DFT-PBEsol run on B82 Ni2In finished: ΔE_f = 0.00 eV atom⁻¹
CHGNet 0.3.0 (machine-learned potential) run on L10 NiMn (P4/mmm) (remark: without LO-TO splitting) finished: top zone-centre optical mode = 130 cm-1